First-principles data

formula  symmetry  theory  computed E_g [eV]
Y₃CuAl₅  P6̄2m  r2SCAN  0.00